First-principles data

Calculations on a zinc-on-gallium antisite adjacent to a vacancy on the oxygen sublattice in InGaZnO4 in P2/m, No. 10 (Ga and Zn ordered in rows, charge +1, on the O site with 2 Ga at 1.88 to 2.15 Å and 2 Zn at 1.97 Å, atom: Zn with 4 O at 1.92 to 2.13 Å, 2.2 Å from the defect) with r2SCAN ΔSCF (remark: such values missed their lab check, which had only other elements) yield an E_B(Zn 2p) − E_B(Zn 2p, perfect crystal) of 1.16 eV, an initial-state Zn 2p binding-energy shift with respect to the pristine crystal of 1.35 eV and a screening contribution to the Zn 2p binding-energy shift with respect to the pristine crystal of -0.19 eV.